First-principles data

LAK run on Zr2TiSiO8 (space group Cmmm) (remark: doubtful: it includes the strain energy of another functional's geometry) finished: E_form = -3.3 eV atom⁻¹
GFN1-xTB (tight binding) run on ordered Sn0.25Ge0.75 (space group R3m), (0001)-plane biaxial strain: +1%, cell clamped out of plane finished: strain energy Es = 2.405 meV per atom, mean biaxial stress (tension positive) = 1.422 GPa
r²SCAN run on In2GaAlN4 (space group Cm) finished: theoretical lowest direct bandgap = 1.121 eV
r²SCAN run on SnCdSeTe (space group R3m) (remark: doubtful: it includes the strain energy of another functional's geometry) finished: E_form = -0.4 eV atom⁻¹